Simulation summary

| Formula | System | Functional | Remark | Average initial-state O 1s BE shift vs. the same atoms in the defect-free cell [eV] |
|---|---|---|---|---|
| amorphous InGaZnO4 of low density (5.53 g/cm³) | 13 O atoms (those within 4 Å of the defect) at an O vacancy holding one H (charge +1; as H on metal; the missing O was bonded to 1 In and 2 Zn; nearest metals Zn at 1.5 Å, Zn at 1.6 Å, In at 2.5 Å, Ga at 2.9 Å and Zn at 3.4 Å) | r2SCAN | not checked against measurements; a learned potential made the glass; without the cell's charged background, about 0.2 eV higher per unit of positive charge | -0.06 |